DFT results

r2SCAN+rVV10 with HSE06 band edges run on P41212 SiO2(001) on C2/c Ta2O5(110), fit 2 finished: valence offset (film less substrate) = -1.04 eV, conduction offset (film less substrate) = 1.83 eV; vs observed: the interface of SiO2 with Ta2O5: conduction band offset = 3.1 eV (in size, film)